With DFT (r2SCAN), we obtain for RbMgCrCl6 (P312, No. 149) a volume per atom of 28.1 Å³/atom.

With hybrid DFT (HSE06), we obtain for MnFeCo4Ga2 (P4/mmm, No. 123) a calculated band gap Eg of 0.00 eV.